Calculated properties

1. Ba2TlNbO6 in C2/m: revTPSS (remark: doubtful: it includes the strain energy of another functional's geometry) E_form -2.4 eV atom⁻¹
2. Ru₃Co₄Ni in No. 6: GGA-PBEsol E_form 0.2 eV atom⁻¹
3. Sc₆Ru₃Rh₂ in No. 71: PET-OMat-S (machine-learned potential) E_form -0.6 eV atom⁻¹
4. Na3Eu3Sb2Bi in P-62m: GGA-PBEsol E_form -0.8 eV atom⁻¹